First-principles data

crystal & symmetry & method & ΔH$_{f}$ [eV atom⁻¹] \\
\hline
PdP$_{2}$S$_{6}$ & #53 & HSE & -0.3 \\
MoNb$_{4}$ & #87 & HSE & -0.1 \\
Al$_{2}$In$_{4}$PSb$_{5}$ & #156 & rVV10 & -0.1 \\
Y2CuTe & R3m & PET-OMat-S (machine-learned potential) & -0.7 \\